binary-encounter-Bethe (BEB) theory on Hartree-Fock orbitals with an ωB97M-V threshold run on gaseous OH, name: hydroxyl radical finished: peak total electron-impact ionization cross section = 1.82 Å²
binary-encounter-Bethe (BEB) theory on Hartree-Fock orbitals with an ωB97M-V threshold run on gaseous TiCl2(OMe)2, name: dichlorodimethoxotitanium (remark: not checked against measurements; Hartree-Fock's electronic state may differ from DFT's) finished: peak total electron-impact ionization cross section = 17.0 Å², electron energy at the peak of the ionization cross section = 81 eV
binary-encounter-Bethe (BEB) theory on Hartree-Fock orbitals with an ωB97M-V threshold run on gaseous C4F10, name: decafluorobutane (remark: its ionization threshold is unsure) finished: peak total electron-impact ionization cross section = 14.0 Å²
binary-encounter-Bethe (BEB) theory on Hartree-Fock orbitals with an ωB97M-V threshold run on gaseous SnFBr, name: bromofluorotin (remark: not checked against measurements) finished: peak total electron-impact ionization cross section = 8.45 Å², electron energy at the peak of the ionization cross section = 66 eV